{"compound": "LaSn2Sb2", "space_group": "Cmcm, no. 63", "method": "r2SCAN+rVV10", "number of 5d electrons per lanthanum atom in filled states": 2.2, "E_F-referenced center of mass of the occupied La 5d partial DOS [eV]": -2.61, "number of 4f electrons per lanthanum atom in filled states": 0.2, "E_F-referenced center of mass of the occupied La 4f partial DOS [eV]": -1.44, "number of 5s electrons per tin atom in filled states": 1.7, "E_F-referenced center of mass of the occupied Sn 5s partial DOS [eV]": -6.63}
{"compound": "Gd2CI", "space_group": "P63/mmc, no. 194", "method": "r²SCAN", "number of 5d electrons per gadolinium atom in filled states": 2.1, "E_F-referenced center of mass of the occupied Gd 5d partial DOS [eV]": -3.18, "number of 4f electrons per gadolinium atom in filled states": 7.0, "E_F-referenced center of mass of the occupied Gd 4f partial DOS [eV]": -5.54, "number of 2p electrons per carbon atom in filled states": 3.3, "E_F-referenced center of mass of the occupied C 2p partial DOS [eV]": -2.26}
{"compound": "Li3Cr2ZrS6", "space_group": "C2/m", "method": "r²SCAN", "number of 3d electrons per chromium atom in filled states": 4.7, "E_F-referenced center of mass of the occupied Cr 3d partial DOS [eV]": -3.16, "number of 4d electrons per zirconium atom in filled states": 2.6, "number of 3p electrons per sulfur atom in filled states": 4.9, "E_F-referenced center of mass of the occupied S 3p partial DOS [eV]": -4.30}
{"compound": "LaNiAl3", "space_group": "Pnma, no. 62", "method": "r²SCAN", "number of 5d electrons per lanthanum atom in filled states": 2.4, "E_F-referenced center of mass of the occupied La 5d partial DOS [eV]": -1.99, "number of 4f electrons per lanthanum atom in filled states": 0.2, "E_F-referenced center of mass of the occupied La 4f partial DOS [eV]": -1.42, "number of 3d electrons per nickel atom in filled states": 8.9, "E_F-referenced center of mass of the occupied Ni 3d partial DOS [eV]": -2.25}
{"compound": "La3IrPt2Ga3", "space_group": "P-62m", "method": "r²SCAN", "number of 5d electrons per lanthanum atom in filled states": 2.1, "E_F-referenced center of mass of the occupied La 5d partial DOS [eV]": -2.78, "number of 4f electrons per lanthanum atom in filled states": 0.2, "E_F-referenced center of mass of the occupied La 4f partial DOS [eV]": -2.11, "number of 5d electrons per iridium atom in filled states": 8.0, "E_F-referenced center of mass of the occupied Ir 5d partial DOS [eV]": -2.57}
{"compound": "Y2PtAl6", "space_group": "P-3m1, no. 164", "method": "r²SCAN", "number of 4d electrons per yttrium atom in filled states": 2.3, "E_F-referenced center of mass of the occupied Y 4d partial DOS [eV]": -2.13, "number of 5d electrons per platinum atom in filled states": 9.0, "E_F-referenced center of mass of the occupied Pt 5d partial DOS [eV]": -4.13, "number of 3p electrons per aluminum atom in filled states": 2.2, "E_F-referenced center of mass of the occupied Al 3p partial DOS [eV]": -3.33}
{"compound": "Nb12PdIn3", "space_group": "Pmmm", "method": "r²SCAN", "number of 4d electrons per niobium atom in filled states": 4.2, "E_F-referenced center of mass of the occupied Nb 4d partial DOS [eV]": -1.86, "number of 4d electrons per palladium atom in filled states": 9.0, "E_F-referenced center of mass of the occupied Pd 4d partial DOS [eV]": -4.04, "number of 5s electrons per indium atom in filled states": 1.0, "E_F-referenced center of mass of the occupied In 5s partial DOS [eV]": -6.57}
{"compound": "Mn5Rh6Zn", "space_group": "Immm, no. 71", "method": "r²SCAN", "number of 3d electrons per manganese atom in filled states": 5.5, "E_F-referenced center of mass of the occupied Mn 3d partial DOS [eV]": -2.81, "number of 4d electrons per rhodium atom in filled states": 8.5, "E_F-referenced center of mass of the occupied Rh 4d partial DOS [eV]": -2.54, "number of 3d electrons per zinc atom in filled states": 10, "E_F-referenced center of mass of the occupied Zn 3d partial DOS [eV]": -6.85}